r2SCAN predicts that the 10 O atoms (those within 4 Å of the defect) at an O vacancy (charge +2; the missing O was bonded to 2 In and 2 Zn; nearest metals In at 2.4 Å, Zn at 2.4 Å, In at 2.4 Å, Zn at 2.5 Å and Zn at 3.2 Å) in amorphous InGaZnO4 cooled from the melt at 270 K/ps (remark: not checked against measurements; a learned potential made the glass; without the cell's charged background, about 0.2 eV higher per unit of positive charge) has a mean initial-state O 1s core-level shift (CLS) in binding energy vs. the same atoms without the defect of 0.19 eV.